Q: What does r2SCAN give for Cd6S2SeTe3 (space group Cm, No. 8) (ε_biax = +1% in the (001) plane)?
A: The cell parameter a is 14.83 Å, the lattice constant b is 4.486 Å, the unit cell dimension c is 12.27 Å, the D_calc is 5.385 g/cc, the average nearest-neighbor distance is 2.661 Å and the shortest Te–X distance (X in the first shell) is 2.791 Å.

Q: What does r2SCAN give for Ag2Sn3Pb (space group Pn-3m)?
A: The theoretical bandgap is 0.00 eV.

Q: What does LDA give for Ni2PtAl3 (space group P3m1, No. 156) (ε_biax = -0.5% in the (10-10) plane)?
A: The electronic DOS in a window of about ±0.2 eV centered on the Fermi energy is 0.498 states/eV per atom.

Task: estimate the r2SCAN result for IrMn3Ag2 (space group Pm, No. 6) (ε_biax = -3% in the (001) plane).
Answer: magnetic moment per atom 0.64 Bohr magnetons per atom